1. Ti₃Nb₂Al₂C₃ (titanium niobium aluminum carbide) [R-3m], neutral V_Al, 40 atoms per supercell, pure elements as reference: r2SCAN+D3(BJ)-ATM defect formation energy 3.49 eV
2. Lu₄B₃C₄ [P2/m], Si_C (site 2 of 2), substituted fraction x = 1/16: PBEsol lattice constant a 3.364 angstrom, b-axis length 3.464 angstrom, lattice parameter c 11.88 angstrom, average distance from the dopant site to its nearest neighbor 1.919 angstrom, volume change per atom 2.515 %
3. Ga3PSb2 [P3m1], (11-20) surface, 8.3 Å film: r²SCAN (remark: doubtful: it includes the strain energy of another functional's geometry) surface energy σ 0.52 J m-2
4. Fe-Pt-Pd-Ni compound Fe₂PtPdNi₂ [P4/mmm], (110) facet, 7.4 Å thick film: r2SCAN+rVV10 net magnetic moment μ 1.44 μB per atom
5. NiSbO₂ [C222₁], neutral V_Sb, 32 atoms per supercell: PBEsol density of states within about 0.4 eV of the Fermi energy 0.430 states/eV per atom, spin polarization near the Fermi level -20.70 %, net μ_spin per cell 10.29 μB, highest spin moment of any atom 1.245 μB
6. Sc-Co-Pd compound Sc₅Co₄Pd [P4/mmm]: PET-OMat-S (machine-learned potential) volume 15.8 Å3/atom
7. InAl₅As₆ (indium aluminum arsenide) [C2], neutral V_In, 48 atoms per supercell: r²SCAN net μ_spin per cell 3 μB, highest spin moment of any atom 0.322 μB
8. Zr₄RuN₂ (zirconium ruthenium nitride) [Cmcm], Hf_Zr (next to 2 N and 2 Ru), substituted fraction x = 1/16: PET-MAD-S 1.6 (machine-learned potential) energy of substitution 0.03 eV
9. Ni5Ga4Al [P4/mmm], (110) surface, 4.1 Å film: LDA density of states within about 0.2 eV of the Fermi energy 0.690 states/eV per atom
10. cubic Laves phase TaCo₂, Nb_Co, substituted fraction x = 1/16: PBEsol density of states within about 0.4 eV of the Fermi energy 1.347 states/eV per atom, net μ_spin per cell 0.003 μB, highest spin moment of any atom 0.000 μB, spin polarization near the Fermi level -8.97 %
11. Ir-Pt-Ni-Al compound IrPtNi₂Al₄ [I4mm], (100) facet, 10.1 Å thick film: HSE06 (remark: doubtful: it includes the strain energy of another functional's geometry) surface energy σ 1.64 J m-2
12. Mn-Fe-Co compound Mn₃Fe₄Co [Pmm2]: MACE-MPA-0 (machine-learned potential) bulk modulus B0 149 GPa
13. Ca6AuZn5 [Cmmm], (010) surface, 15.3 Å film: BEEF-vdW (remark: doubtful: it includes the strain energy of another functional's geometry) surface energy σ 0.70 J m-2
14. Au-Sn compound Au₂Sn₃ [R-3c], (11-20) facet, 10.9 Å thick film: r²SCAN surface energy σ 0.68 J m-2
15. Sc-Zr-Ru compound Sc₅ZrRu₆ [Immm], (001) facet, 13.5 Å thick film: HISS (remark: doubtful: it includes the strain energy of another functional's geometry) surface energy σ 2.13 J m-2
16. W3Mo2Ge2Si8 [C2/m], (110) surface, 7.8 Å film: r²SCAN density of states within about 0.2 eV of the Fermi energy 0.415 states/eV per atom